Crystal  Space group  Case  Functional  Remark  Result  experiment
In2Al2PAs3  Cmm2  +1.5% biaxial strain in the (001) plane  HSE06  -  unit-cell edge length a 8.349 Å; cell length b 8.374 Å; c-axis lattice parameter 5.749 Å; density 4.456 g/cm^3; ⟨dNN⟩ 2.483 Å; shortest In–X distance (X in the first shell) 2.572 Å  -
mercury(II) sulfide  R3m, #160  -  r2SCAN  -  density 7.380 g/cm^3; ⟨dNN⟩ 2.569 Å; unit-cell edge length a 4.200 Å; c-axis lattice parameter 51.40 Å; mean distance between the mercury site and the 4 closest atoms 2.571 Å  HgS (trigonal, red, P3121): density = 8.1 g/cm³ (293 K)
Ba5Cd  C2/m, #12  -  HSE06  -  volume 57.4 Å^3/atom  -
ScInS2  P63/mmc  -  HSE06  -  unit-cell edge length a 3.738 Å; c-axis lattice parameter 14.94 Å; density 4.113 g/cm^3; ⟨dNN⟩ 2.731 Å; shortest In–X distance (X in the first shell) 3.157 Å; maximum first-shell In–neighbour separation r_max 3.157 Å  -
Fe3Pt  Pm-3n  spins 120° order  PBEsol  -  magnetic moment per atom 0.00 Bohr magnetons per atom  Fe3Pt (Cu3Au (L1_2) type, ordered, Pm-3m): saturation moment per atom = 2.2 μB (extrapolated to 0 K, magnetization)
La6ZrNbBi10  P-31m, #162  -  PET-OMAD-S (machine-learned potential)  -  GH 23.02 GPa; Young's modulus (Voigt–Reuss–Hill average) 60.53 GPa; elastic stiffness constant C11 83.20 GPa; elastic stiffness constant C12 44.23 GPa; elastic stiffness constant C13 33.03 GPa; elastic stiffness constant C33 103.0 GPa  -
Ni4In3Sn3Sb2  R3m, #160  -  MACE-MPA-0 (machine-learned potential)  -  volume 20.7 Å^3/atom  -
SnCl2F  I4/mmm, #139  -  HSE06  -  theoretical minimum direct band gap 3.224 eV  -
AISe  P42/m, #84  uniaxial strain ∥ [100]: -0.5%  LAK  -  hole effective mass (harmonic mean over directions) 1.071 m₀  -
CdSnCl6  R-3, #148  -  optB88-vdW  -  volume 25.0 Å^3/atom  -
Ta7CrAu4  I4mm  -  PBEsol  -  D(E) averaged from about 0.4 eV below to about 0.4 eV above EF 0.621 states/eV per atom  -
RuAg3Co2  P3m1, #156  -  PBEsol  -  volume 14.0 Å^3/atom  -
WInOBr4  C2/m  -  OFR2  doubtful: the average over energy may be far from the value at the Fermi level itself, and can even change the other way  D(E) averaged from about 0.2 eV below to about 0.2 eV above EF 0.811 states/eV per atom  -
MoNbAs3  C2/m, #12  (100) in-plane biaxial strain of -1.6%  HSE06  -  D(E) averaged from about 0.2 eV below to about 0.2 eV above EF 0.353 states/eV per atom  -
CaCdGa3  I-4m2, #119  -  HSE06  -  D(E) averaged from about 0.2 eV below to about 0.2 eV above EF 0.173 states/eV per atom  -
In3Al2N2P3  R3m  -3% biaxial strain in the (0001) plane  r2SCAN  -  volume 18.4 Å^3/atom  -
hydrogen chloride  Pnma, #62  at p = 6 GPa  HSE06+D3  -  theoretical energy band gap 6.79 eV  -
HfZrPt12In2  I4/mmm  -  HSE12s  -  D(E) averaged from about 0.4 eV below to about 0.4 eV above EF 0.387 states/eV per atom  -
β-plumbic oxide  -  +3% (001) biaxial strain, out-of-plane dimension fixed  r2SCAN  -  strain energy per atom 18.04 meV/atom; direction-averaged in-plane stress σip (positive for tension) 6.579 GPa  -
Hf2Zr2S7Se  P3m1  +2% uniaxial strain along [0001], other dimensions held  r2SCAN  -  hole effective mass (harmonic mean over directions) 0.328 m₀  -
Sn3PtS7Te  R3m, #160  uniaxial strain ∥ [0001]: +1%  HSE06  -  unit-cell edge length a 7.549 Å; c-axis lattice parameter 17.75 Å; density 5.136 g/cm^3; ⟨dNN⟩ 2.492 Å; shortest Sn–X distance (X in the first shell) 2.564 Å; maximum first-shell Sn–neighbour separation r_max 2.857 Å  -
Nb3Pt2  P63/mmc, #194  -  PBEsol+DMFT  -  theoretical energy band gap 0.00 eV  -
Ni5Mn3  I4/mmm, #139  -  PBEsol  without LO-TO splitting  highest Γ-point phonon frequency 290 cm⁻¹  -
TiWNiAl5  P2, #3  uniaxial strain ∥ [010]: +3%  PBEsol  -  volume 14.8 Å^3/atom  -